GGA-PBEsol gives the Co<sub>2</sub>PtNiAl<sub>2</sub> (110) surface (P4mm, tetragonal) (3.9 Å film) a surface energy γ of 2.2 J/m². TM gives the Ni<sub>3</sub>Sb (111) surface (Pm-3m, cubic) (8.5 Å film) an E<sub>vac</sub> − E<sub>F</sub> of 4.6 eV. r2SCAN+D3(BJ) predicts that the point defect Ge<sub>Al</sub> (site 1 of 6) in ordered Ta<sub>0.25</sub>Nb<sub>0.75</sub>Al<sub>3</sub> (P2/m, monoclinic) (1 in 24) has a density of states within about 0.4 eV of the Fermi energy of 0.183 states/eV per atom. GGA-PBEsol predicts that the (10-11) surface of Ti2Ta (P6/mmm) (9.1 Å film) (remark: doubtful: the cells may differ in a second way, such as a distortion that only some of them made, so their differences needn't come from the stated change) has a surface energy γ of 2.2 J/m². r2SCAN+D3(BJ) gives the Rb<sub>2</sub>TiF<sub>5</sub> (010) surface (Immm, orthorhombic) (12.6 Å film) (remark: doubtful: it includes the strain energy of another functional's geometry) a surface energy γ of 0.6 J/m². PET-OMat-S (machine-learned potential) gives the Pt<sub>3</sub>In (100) surface (I4/mmm, tetragonal) (6.1 Å film) a surface energy γ of 1.3 J/m². GGA-PBEsol predicts that a two-dimensional structure of Al<sub>6</sub>Te<sub>5</sub>Se has a mixing enthalpy ΔH<sub>mix</sub> with respect to AlTe and AlSe in the same 2D structure of 3.341 meV per atom. GGA-PBEsol gives Li2ZnHfS4 (P-42m) a C<sub>44</sub> of 16.46 GPa, a frequency of the highest optical mode at Γ in the computed cell of 373.6 cm-1, a Poisson's ratio (Hill) of 0.353, a longitudinal wave velocity of the polycrystalline aggregate of 4.053 km/s, a transverse wave speed c<sub>T</sub> in a polycrystalline solid of 1.929 km/s and a Θ<sub>D</sub> (elastic) of 234.4 K. HSE12s+SOC predicts that the In<sub>4</sub>AlP<sub>2</sub>Sb<sub>3</sub> (100) surface (C2, monoclinic) (19.5 Å film) has an electron affinity χ of 3.3 eV. rVV10 gives ScSiSe<sub>3</sub> (R-3, rhombohedral) a theoretical band gap E<sub>g</sub> of 1.2 eV. HSE predicts that the Ta<sub>3</sub>Mo<sub>5</sub> (100) surface (I4mm, tetragonal) (6.7 Å film) has a theoretical band gap E<sub>g</sub> of 0.0 eV. GGA-PBEsol predicts that the (010) surface of ZrCoSi (P21/m) (5.7 Å film) has an E<sub>vac</sub> − E<sub>F</sub> of 4.2 eV.